Simulation summary

formula, space group, case, functional, remark, direction-averaged surface stress (tensile positive) [N/m]
α-Bi2O3(010) slab, -, "top layer O, then Bi", r2SCAN, -, 0.5
Ni3Sn-type LaAl3(0001) slab, P6_3/mmc, "top layer LaAl3, then LaAl3", r2SCAN, -, 0.6
In2SnTe(110) slab, I-42d, "top layer In, then SnTe", r²SCAN+rVV10, -, 0.4
alpha-SnWO4(100) slab, -, "top layer 2 O, then 2 O and W", r2SCAN, -, -0.2
SrPd(010) slab, Cmcm, "top layer Sr, then Pd", r2SCAN, -, 0.9
full-Heusler Ru2CrGe(110) slab, -, "top layer Ru2CrGe, then Ru2CrGe", r2SCAN, -, 2.8
BaTeS3(100) slab, Pnma, "top layer Te, then 3 S", r²SCAN+rVV10, -, 0.3
Ba3Ag4Au2(010) slab, C2/m, "top layer Ba3Ag4Au2, then Ba3Ag4Au2", r2SCAN, -, 0.4
Ba, Im-3m, "(100) surface, ending in half a plane of Ba over Ba", r2SCAN, -, 0.2
NaLi3Ge2(101) slab, Pnma, "top layer Li, then Ge", r2SCAN, -, 0.5
Ca3SiN3F(001) slab, C2/c, "top layer CaF, then N", r2SCAN, "The ionisation energy lies outside the usual range, so it may be wrong", 0.5
GaIrO4(110) slab, I4_1md, "top layer 2 O, then GaIr", r2SCAN, -, 1.8
Ba3Ga4Si2(100) slab, C2/m, "top layer a half layer of Ba, then Ga and Si", r2SCAN, -, 0.1
Pd5InSe(100) slab, P4/mmm, "top layer a half layer of Pd2In, then Pd3Se", r2SCAN, -, 0.9
AgRuO4(001) slab, I4_1/a, "top layer 2 O, then AgRu, pattern: 2 of 2 that end so", r2SCAN, -, 0.7
half-Heusler DyPtSb(100) slab, -, "top layer a half layer of Pt, then DySb", r2SCAN, 4f levels left out, 0.2